Q: What does PBE+D3(BJ) give for ordered ZrSe0.5Te1.5 (P3m1)?
A: The lowest ω_opt(Γ) (< 0 if imaginary) is 18.68 cm^-1.

Task: estimate the MEAM (force field) result for Mn2Fe5Ni (Amm2).
Answer: lowest ω_opt(Γ) (< 0 if imaginary) 97.91 cm^-1

Task: estimate the GGA-PBEsol result for LaLuO3 (P3m1) (+1.5% uniaxial strain along [11-20]).
Answer: lowest ω_opt(Γ) (< 0 if imaginary) 99.92 cm^-1

Task: estimate the PET-OMat-S (machine-learned potential) result for Ca2MnCuO6 (P4/mmm).
Answer: lowest ω_opt(Γ) (< 0 if imaginary) -201.5 cm^-1

Q: What does SCC-DFTB+LJ (tight binding) give for a 2D form of C (+2.4% biaxial strain in its plane)?
A: The lowest ω_opt(Γ) (< 0 if imaginary) is 803.9 cm^-1.

Q: What does SevenNet-0 (machine-learned potential) give for WC-type MoN (P-6m2) (-3% biaxial strain in the (10-10) plane)?
A: The lowest ω_opt(Γ) (< 0 if imaginary) is 282.2 cm^-1.

Q: What does PET-OMat-S (machine-learned potential) give for FeNi2 (I4/mmm) (on the lattice of PtNi2)?
A: The lowest ω_opt(Γ) (< 0 if imaginary) is 144.0 cm^-1.

Q: What does PET-OMat-S (machine-learned potential) give for IrPtNi2Si4 (Pm)?
A: The lowest ω_opt(Γ) (< 0 if imaginary) is 89.75 cm^-1.

Q: What does rigid-ion Morse (force field) give for ordered Ge0.5Si0.5O2 (Cmmm) (+0.75% biaxial strain in the (001) plane)?
A: The lowest ω_opt(Γ) (< 0 if imaginary) is 198.7 cm^-1.

Q: What does r²SCAN+D3(BJ) give for fluorite CdF2 (Fm-3m) (remark: doubtful)?
A: The lowest ω_opt(Γ) (< 0 if imaginary) is 239.4 cm^-1.

Q: What does DFT-LDA give for a 2D form of SnS (+1.6% uniaxial strain along a shortest lattice vector)?
A: The lowest ω_opt(Γ) (< 0 if imaginary) is 45.96 cm^-1.

Q: What does PW91 give for CdSiNSb (P3m1) (+1.5% uniaxial strain along [1-100])?
A: The lowest ω_opt(Γ) (< 0 if imaginary) is 65.01 cm^-1.